{"formula": "manganese titanate", "sg": "R3c", "case": "-3% isotropic strain within the (0001) plane", "xc": "r2SCAN meta-GGA", "net magnetization [Bohr magnetons per atom]": 0.0}
{"formula": "CoNiSn4", "sg": "P4/mmm", "xc": "MACE-MPA-0 (machine-learned potential)", "V/N [A^3/atom]": 20}
{"formula": "ordered Ge0.75Si0.25", "sg": "P-6m2", "case": "-2% [0001] uniaxial strain", "xc": "DFT (PBEsol)", "calculated E_gap [eV]": 0.0}
{"formula": "Y6InGaN8", "sg": "C2/m", "case": "-1.6% [010] uniaxial strain", "xc": "DFT-LDA", "remark": "doubtful", "average electron effective mass [m₀]": 0.31}
{"formula": "Ti3V2CN4", "sg": "R3m", "case": "[0001]–[1-100] shear strain: +5.4%", "xc": "DFT (PBEsol)", "mean distance to the closest neighbouring atom [angstrom]": 2.019, "distance from titanium to the closest atom in its first coordination shell [angstrom]": 2.018, "longest Ti bond length in the first coordination shell [angstrom]": 2.151}
{"formula": "ZrWSi2", "sg": "Pmmm", "case": "external pressure of 9 GPa", "xc": "DFT (PBE)", "V/N [A^3/atom]": 15}
{"formula": "gadolinium orthogallate", "sg": "R3c", "xc": "SevenNet-0 (machine-learned potential)", "GH [GPa]": 62.90, "polycrystalline Young's modulus (Hill) [GPa]": 162.6, "c11 [GPa]": 278.1, "c12 [GPa]": 143.4, "c13 [GPa]": 74.88, "c33 [GPa]": 139.4}
{"formula": "titanium orthosilicate", "sg": "F-43m", "xc": "MACE-MPA-0 (machine-learned potential)", "GH [GPa]": 26.73, "polycrystalline Young's modulus (Hill) [GPa]": 73.94, "ν (Hill average)": 0.383, "vL (polycrystal) [km s⁻¹]": 8.711, "transverse sound velocity vt of the polycrystalline aggregate [km s⁻¹]": 3.796, "θD from elastic constants [K]": 463.5}
{"formula": "PbSi3Ge4", "sg": "P3m1", "xc": "MACE-MPA-0 (machine-learned potential)", "V/N [A^3/atom]": 24}
{"formula": "ZrSnS4", "case": "sheet", "xc": "MS2", "calculated E_gap [eV]": 0.7}
{"formula": "ordered MoS0.25Se1.75", "sg": "P3m1", "xc": "GFN1-xTB (tight binding)", "average electron effective mass [m₀]": 0.79}
{"formula": "HfNbAlC", "sg": "P-3m1", "case": "same cell size and shape as TiNbAlC", "xc": "DFT (PBE)", "DOS within ~0.2 eV of EF [states/eV per atom]": 0.338}
{"formula": "HgTe", "sg": "F-43m", "case": "at 4 GPa", "experiment": "HgTe (F-43m) at ambient pressure: density 8.17 g/cm³; HgTe (zincblende (B3), F-43m) at ambient pressure: a = 6.41 Å", "xc": "DFT (PBE)", "length of lattice vector a [angstrom]": 6.446, "D_calc [g/cm³]": 8.140, "mean distance to the closest neighbouring atom [angstrom]": 2.791, "distance from mercury to the closest atom in its first coordination shell [angstrom]": 2.791, "longest Hg bond length in the first coordination shell [angstrom]": 2.791, "volume strain εV [%]": -8.701}
{"formula": "As2IrCoO6", "sg": "P4mm", "xc": "rev-vdW-DF2", "net magnetization [Bohr magnetons per atom]": 0.2}
{"formula": "PtNi3SiGe3", "sg": "Pm", "xc": "r2SCAN meta-GGA", "remark": "doubtful: it includes the strain energy of another functional's geometry", "formation enthalpy [eV per atom]": -0.3}
{"formula": "Ba2CdHgS4", "sg": "Pmn2_1", "xc": "DFT (PBEsol)", "length of lattice vector a [angstrom]": 4.158, "lattice parameter b [angstrom]": 7.308, "lattice parameter c [angstrom]": 14.01, "D_calc [g/cm³]": 5.587, "mean distance to the closest neighbouring atom [angstrom]": 2.645}